Simulation summary

Compound, Space group, Functional, Refractive index n (λ → ∞), Optical dielectric constant, n at 589 nm, Birefringence in the long-wavelength limit, Birefringence at a wavelength of 589 nm, Direct optical absorption onset E_onset at 1 μm⁻¹ [eV]
CsLiO₈Os₂, C2/m, r2SCAN shifted to the HSE06 gap, 1.91, 3.66, 1.97, 0.136, 0.167, 1.84